cubic HfN (Fm$\bar{3}$m, No. 225), point defect Ru$_{i}$ by optB86b-vdW on r2SCAN geometries (remark: not checked against measurements; it pushes an atom of N off its site) → impurity formation energy of Ru with μ_Ru = E$_{bulk}$(Ru) 9.28 eV
a-Si$_{3}$N$_{4}$, one H2 molecule, lowest-energy interstitial site of one cell, centre 2.55 Å from the nearest pristine host atom, shortest contact with the host H···N 2.20 Å by PBE0-D3(BJ) on r2SCAN+rVV10 geometries (remark: not checked against measurements; a learned potential made the glass; for the intact gas, which may also react with the glass) → solution energy (relative to the free gas, negative if bound) -0.04 eV
densified amorphous SiO$_{2}$ network, one H2 molecule, lowest-energy interstitial site of one cell, centre 2.76 Å from the nearest pristine host atom, shortest contact with the host H···O 2.47 Å by PBE0-D3(BJ) on r2SCAN+rVV10 geometries (remark: not checked against measurements; the glass is a bond-switching model) → solution energy (relative to the free gas, negative if bound) -0.11 eV
cubic RuAl (Pm$\bar{3}$m, No. 221), N trapped at a vacancy of Ru, N coordinated by 2 Al and 3 Ru, vacancy formation energy included, N from NH$_{3}$ releasing H$_{2}$, removed Ru referenced to elemental Ru by PBEsol on rescaled r2SCAN geometries (remark: not checked against measurements) → solution energy without ZPE correction 3.08 eV, solution energy including r2SCAN zero-point energy 2.68 eV
tetragonal CuAl$_{2}$ (I4/mcm, No. 140), I trapped at a vacancy of Cu, I coordination: 3 Cu + 10 Al, one Al shifted from Al site to Cu site, includes vacancy creation, reference states: gaseous I2 for I, pure element for removed Cu by PBEsol on rescaled r2SCAN geometries (remark: not checked against measurements) → solution energy without ZPE correction 2.82 eV, solution energy including r2SCAN zero-point energy 2.84 eV
cubic CoSi$_{2}$ (Fm$\bar{3}$m, No. 225), point defect W$_{i}$ by optB86b-vdW on r2SCAN geometries (remark: not checked against measurements) → impurity formation energy of W with μ_W = E$_{bulk}$(W) 0.86 eV
amorphous organosilicate dielectric (SiCOH) averaging 0.67 methyl groups per silicon atom (simulated as Si$_{27}$C$_{18}$O$_{45}$H$_{54}$), one N2 molecule, lowest-energy interstitial site of one cell, centre 3.1 Å from the nearest pristine host atom, shortest contact with the host N···H 2.91 Å by r2SCAN on r2SCAN+rVV10 geometries (remark: not checked against measurements; the glass is a bond-switching model) → solution energy (relative to the free gas, negative if bound) -0.05 eV
trigonal Ni$_{2}$Al$_{3}$ (P$\bar{3}$m1, No. 164), C trapped at a vacancy of Ni, C neighboring 4 Al, incl. Ni vacancy formation, μ_C from CH$_{4}$ with H$_{2}$ as product, μ_Ni from pure Ni by DFT-r2SCAN (remark: not checked against measurements) → solution energy without ZPE correction 5.28 eV, dissolution energy including zero-point vibrational energy 4.68 eV